First-principles data

Q: What does DFT (r2SCAN) give for S on O's site next to interstitial H in monoclinic HfO2 [P21/c] (on the O site with 3 Hf neighbours at a mean 2.08 Å, net spin 1 μB at charge 0 and 0 μB at charge -1) (remark: one charge is never the lowest (negative U); the host also self-traps holes; such barriers missed their lab check, and real ones can be far lower)?
A: The classical barrier for hole capture at charge state -1 (configuration-coordinate diagram) is 0.22 eV and the activation barrier for capture of a hole at charge -1, Marcus model is 0.04 eV.

Q: What does DFT (r2SCAN) give for the vacancy-Mg pair (V_O–Mg_Hf) in ordered Hf₀.₅Zr₀.₅O₂ [Pc] (on the O site with 2 Hf + 1 Zr neighbours at a mean 2.11 Å, net spin 1 μB at charge -1 and 0 μB at charge -2, in a metastable form at charge -2) (remark: such barriers missed their lab check, and real ones can be far lower)?
A: The electron capture barrier Eb (classical, CCD, initial charge state q = -1) is 0.03 eV and the Marcus-theory energy barrier to electron capture, initial charge -1 is 0.04 eV.